First-principles data

crystal; case; method; Δμ⊥ per cell (initial surface → adsorbed products, outward positive) [e Å]
OH-terminated SiO2(101) (α-cristobalite, single silanols, 4.9 OH nm⁻²); etch step (*O)3Si(OH) + H2O(g) → (*O)2Si(OH)2 + *OH (H2O breaking the Si-O back bond, with a neighbouring group of the surface as the proton's relay), supercell cross-section 1.63 nm²; r²SCAN+rVV10; 0.22